Simulation summary

## GaInO₃ (I4/mcm)
r2SCAN results
direction-averaged hole mass mh (harmonic mean): 0.967 m_e

## TiSiO₄ (I4₁md), -1.5% equibiaxial strain in (100)
PBEsol results
direction-averaged hole mass mh (harmonic mean): 1.630 m_e

## perovskite CdCsF₃, +3% equibiaxial strain in (111)
LDA results
remark: doubtful
direction-averaged hole mass mh (harmonic mean): 1.008 m_e

## Au2BiScO4 (P-3m1)
PBEsol results
direction-averaged hole mass mh (harmonic mean): 1.317 m_e

## VInSr₂O₆ (Fm-3m)
r2SCAN results
remark: doubtful
direction-averaged hole mass mh (harmonic mean): 1.218 m_e

## SiO2 (P6222), +1% uniaxial strain along [0001]
r2SCAN results
remark: doubtful
direction-averaged hole mass mh (harmonic mean): 2.879 m_e

## In₂ClI (Amm2), +3.6% equibiaxial strain in (001)
LDA results
direction-averaged hole mass mh (harmonic mean): 0.267 m_e
strain energy: 9.906 meV per atom
average in-plane stress (tensile positive): 1.380 GPa

## InScN₂ (C2/m), +0.5% equibiaxial strain in (001)
PBEsol results
direction-averaged hole mass mh (harmonic mean): 0.583 m_e
strain energy: 0.600 meV per atom
average in-plane stress (tensile positive): 1.792 GPa

## Zn₄HgS₅ (R3m)
r2SCAN results
direction-averaged hole mass mh (harmonic mean): 0.538 m_e

## Pt₃Ti₃Ge₂Si (C222₁)
PBEsol results
direction-averaged hole mass mh (harmonic mean): 0.688 m_e

## TiHfS₄ (P-4m2)
r²SCAN+SOC results
direction-averaged hole mass mh (harmonic mean): 0.344 m_e

## YSc4In2N7 (Cm)
LDA results
remark: doubtful
direction-averaged hole mass mh (harmonic mean): 0.464 m_e

## GeSi₃O₈ (C2), +2% (001) biaxial strain, out-of-plane dimension fixed
LAK results
direction-averaged hole mass mh (harmonic mean): 2.374 m_e

## Al₂Ga₃InN₆ (Cm)
LDA results
direction-averaged hole mass mh (harmonic mean): 0.634 m_e

## Y2Sc2InN5 (R3m), -1.5% biaxial strain in the (11-20) plane
AM05 results
direction-averaged hole mass mh (harmonic mean): 0.416 m_e
strain energy: 7.176 meV per atom
average in-plane stress (tensile positive): -6.133 GPa

## Ti₃PbSr₂O₉ (P4/mmm), 8 GPa
r2SCAN results
remark: doubtful
direction-averaged hole mass mh (harmonic mean): 1.378 m_e

## LaBiGa2O6 (P-3m1)
r2SCAN results
direction-averaged hole mass mh (harmonic mean): 2.423 m_e

## Sn₂ZrSr₃O₉ (Cmmm), -1% equibiaxial strain in (010)
PBEsol results
remark: doubtful
direction-averaged hole mass mh (harmonic mean): 1.110 m_e

## NbTaYLaO₈ (P2)
PBEsol results
direction-averaged hole mass mh (harmonic mean): 1.832 m_e

## Sn₃SiO₈ (Pmm2)
PBE+D3(BJ) results
direction-averaged hole mass mh (harmonic mean): 1.823 m_e

## W₂TeO₉ (Cmmm)
LDA results
remark: doubtful
direction-averaged hole mass mh (harmonic mean): 1.695 m_e

## Sb₄Se₃Te₃, isolated sheet, isotropic in-plane strain of +4.5%
PBE+D3(BJ) results
direction-averaged hole mass mh (harmonic mean): 0.899 m_e
strain energy: 30.07 meV per atom
mean in-plane 2D stress (positive = tensile): 3.298 N/m

## Mg5Cd3Se8 (P222)
PBEsol results
direction-averaged hole mass mh (harmonic mean): 0.372 m_e

## ZrHfBa₂O₆ (Fm-3m), -1% equibiaxial strain in (001)
PBE results
direction-averaged hole mass mh (harmonic mean): 1.133 m_e